Task: estimate the LAK on r²SCAN geometries result for an O atom (bonded to 1 In and 2 Ga; 3.55 Å from the defect) at interstitial H (charge -1; as H on metal; nearest metals Ga at 1.7 Å, In at 2.2 Å, Ga at 2.8 Å, Zn at 2.9 Å and In at 3.0 Å) in amorphous mixed oxide of indium, gallium and zinc in the atomic proportions 2:3:1 (remark: such values missed their lab check; a learned potential made the glass; usually not the lowest form at this charge; includes a lasting rearrangement of the glass).
Answer: quadrupole coupling C_Q of ¹⁷O 3.35 MHz

Task: estimate the DFT (r2SCAN) result for an O atom (bonded to 1 In and 3 Zn; 3.25 Å from the defect) at interstitial H (charge -1; as H on metal; nearest metals Zn at 1.6 Å, Zn at 1.7 Å, In at 2.8 Å, Zn at 2.8 Å and Zn at 3.3 Å) in amorphous indium-zinc oxide (1:2 In:Zn) (remark: such values missed their lab check; a learned potential made the glass; usually not the lowest form at this charge).
Answer: quadrupole coupling C_Q of ¹⁷O -1.37 MHz and field-gradient asymmetry η 0.23

Q: What does DFT (r2SCAN) give for an O atom (bonded to 2 In and 2 Zn; 3.44 Å from the defect) at interstitial H (charge -1; as H on metal; nearest metals In at 1.7 Å, Ga at 2.5 Å, Ga at 3.1 Å, Ga at 3.1 Å and In at 3.2 Å) in amorphous mixed oxide of indium, gallium and zinc in the atomic proportions 1:2:1 (remark: such values missed their lab check; a learned potential made the glass; usually not the lowest form at this charge)?
A: The quadrupole coupling C_Q of ¹⁷O is 1.70 MHz and the field-gradient asymmetry η is 0.49.

Task: estimate the HSE06 on r²SCAN geometries result for an O atom (bonded to 2 Ga and 2 Zn; to 1 Ga and 2 Zn without the defect; 3.81 Å from the defect) at an O vacancy (charge 0; the missing O was bonded to 2 Ga and 2 Zn; nearest metals Zn at 2.1 Å, Ga at 2.2 Å, Ga at 2.2 Å, Zn at 2.3 Å and Ga at 3.5 Å) in amorphous gallium-zinc oxide (2:1 Ga:Zn) (remark: such values missed their lab check; a learned potential made the glass).
Answer: quadrupole coupling C_Q of ¹⁷O -3.15 MHz